Compound & Case & Method & Zero-phonon energy for electron capture at a centre of charge 0 [eV] & Relaxation energy E_rel (electron capture, initial charge 0) [eV] & Mean energy of the phonons coupled to electron capture by a center of charge 0 [meV] & S (Huang–Rhys, lower bound) for e⁻ capture at q = 0 & Classical electron capture barrier ΔE_b (initial charge 0) [eV] & Free-to-bound emission peak (radiative electron capture, initial q = 0) [eV] \\
\hline
2H-tungsten diselenide & point defect Ge_Se & HSE06 hybrid DFT & 0.93 & 0.33 & 23 & 14.8 & 0.27 & 0.60 \\